{"formula": "AsS2", "sg": "No. 194", "xc": "MS0", "DOS near EF (about ±0.2 eV) [states/eV per atom]": 0.550}
{"formula": "AgIn8", "sg": "I4/mmm", "case": "at 2 GPa", "xc": "PET-OMat-S (machine-learned potential)", "atomic volume [Å^3/atom]": 25}
{"formula": "VCrFe4Pt18", "sg": "I4/mmm", "case": "-2.4% biaxial strain in the (001) plane, other dimensions held", "xc": "PET-OMat-S (machine-learned potential)", "remark": "not the ground state", "energy difference ΔE with respect to the unstrained lattice [meV per atom]": 21.58, "mean in-plane normal stress in the tension-positive convention [GPa]": -8.709}
{"formula": "hafnium tungsten nitride HfWN2", "sg": "No. 174", "case": "+0.8% biaxial strain in the (10-10) plane", "xc": "sX-LDA", "computed E_gap [eV]": 0.0}
{"formula": "C3H3BrN2O3", "sg": "No. 11", "case": "+1% biaxial strain in the (001) plane, other dimensions held", "xc": "HISS", "computed E_gap [eV]": 4.7}
{"formula": "C26H28N4O2", "sg": "No. 14", "case": "at 0.5 GPa", "xc": "r2SCAN+D3(BJ)", "remark": "doubtful: the cell isn't fully relaxed; without LO-TO splitting", "highest Γ-point phonon frequency [1/cm]": 3223}
{"formula": "Sb3AsS3", "sg": "R-3m", "xc": "rev-vdW-DF2", "atomic volume [Å^3/atom]": 25}
{"formula": "PbZn2STe2", "sg": "No. 44", "xc": "DFT (r2SCAN)", "E_f [eV atom⁻¹]": -0.5}